When I4/mmm NbGa3(001) on Pa-3 FeS2(100) is calculated with r²SCAN+rVV10 (remark: this method failed a lab check: work of separation), the work of separation is 2.21 J/m^2.

We ran r2SCAN on Al on AlGaN2 (10-10) and found that its energy per unit interface area is -3.29 J/m^2.

When DyNiSb (110) [F-43m] on ZnGeAs2 (110) [I-42d] is calculated with r²SCAN+rVV10, the work of separation is 1.47 J/m^2, the shortest nearest-neighbour distance across the interface is 2.39 Å and the interface dipole Δ is -1.12 eV.

When P substituting for Si at the NiSi(010)/Si(001) interface (areal density 1.69 × 10¹⁴ cm⁻²) is calculated with r2SCAN (remark: an idealized interface; this method failed its lab check), the Schottky barrier height for electrons is 0.44 eV and the SBH for holes is 0.34 eV.